Computed values

diamond cubic Si (Fd-3m), Al-vacancy pair (AlSi–VSi), charge 0, spin 1/2, about C2h symmetry, nucleus: Si with 4 Si at 2.34 to 2.36 Å, 2.36 Å from the atom with the most spin, mean of 4 alike
functional: PBEsol on HSE06 geometries
remark: sensitive to the k-mesh
spin density integrated over the atom's Voronoi cell: 0.019 electrons